Computed values

cubic Lu$_2$Pb$_2$O$_7$ (space group No. 227), lattice fixed to that of Lu$_2$Sn$_2$O$_7$ by DFT (r2SCAN) => mean distance to the nearest neighbour 2.140 Å, mean distance from the Pb site to its 6 nearest neighbours 2.107 Å
trigonal Pb$_2$GeSSe$_5$ (space group No. 156), lattice fixed to that of Sn$_2$GeSSe$_5$ by r2SCAN+rVV10 => mean distance to the nearest neighbour 2.696 Å, mean distance from the Pb site to its 6 nearest neighbours 2.772 Å
B2 MnPd (space group No. 221), +5.4% [110]/[001] shear strain by DFT (r2SCAN) (remark: not the ground state) => mean distance to the nearest neighbour 2.625 Å, shortest distance from Mn to its first shell of neighbours 2.625 Å, longest distance from Mn to its first shell of neighbours 2.763 Å
rhombohedral HgCd$_2$S$_2$Se (space group No. 160), lattice fixed to that of HgMg$_2$S$_2$Se by hybrid DFT (HSE06) => mean distance to the nearest neighbour 2.513 Å, mean distance from the Cd site to its 4 nearest neighbours 2.513 Å
monoclinic ScY$_2$AlO$_6$ (space group No. 12), lattice fixed to that of ScIn$_2$AlO$_6$ by hybrid DFT (HSE06) => mean distance to the nearest neighbour 1.958 Å, mean distance from the Y site to its 5 nearest neighbours 2.268 Å
monoclinic BaIn$_2$TeSe$_3$ (space group No. 5), ε$_{biax}$ = -3% in the (100) plane, all other strains zero by DFT (r2SCAN) => mean distance to the nearest neighbour 2.732 Å, shortest distance from Ba to its first shell of neighbours 3.321 Å, longest distance from Ba to its first shell of neighbours 3.528 Å
SnGe2Si5 (space group P-42m), +2% uniaxial strain along [001], other dimensions held by DFT (r2SCAN) => mean distance to the nearest neighbour 2.430 Å, shortest distance from Sn to its first shell of neighbours 2.551 Å, longest distance from Sn to its first shell of neighbours 2.551 Å
K3NbS4 (space group I-43m), on the lattice of Tl3NbS4 by DFT (r2SCAN) => mean distance to the nearest neighbour 2.615 Å, mean distance from the K site to its 4 nearest neighbours 3.157 Å